DFT results

Task: estimate the TM result for Mn3Rb2Se4 [Ibam, orthorhombic] (remark: not the ground state).
Answer: largest spin moment on one atom 4.350 μB